First-principles data

- intermetallic BaZn2Ga2 in I4/mmm: PBEsol calculated E_gap 0.00 eV
- B6Ba2Ir3Os3Sr in I-4m2: r2SCAN calculated E_gap 0.00 eV